Calculated properties

TaNb₂W₃C₃ [No. 156]
functional: HSEsol
theoretical band gap: 0.00 eV